DFT results

crystal; case; functional; remark; log10 of the reaction probability per collision from the gas (300 °C, if the layer doesn't block it)
the reaction SiH4* → SiH3* + H* on Mo(110) precovered with 10.7 O per nm²; 1.12 nm² cell; harmonic transition-state theory on optB88-vdW//rev-vdW-DF2; "the same calculation in rev-vdW-DF2 missed its lab check on clean surfaces' barriers; the layer has a lower arrangement that the search missed; any barrier to entering the layer is left out"; -1.4
reaction Ru(dmbd)(CO)3* → Ru(CO)3* + dmbd* on Ru(0001) precovered with 7.5 H per nm²; 1.59 nm² cell, dmbd: 2,3-dimethylbutadiene; harmonic transition-state theory on rev-vdW-DF2; "this method missed its lab check on clean surfaces' barriers; DFT didn't follow the whole path; may be too fast, as any rise to the separated fragments isn't counted"; 0.0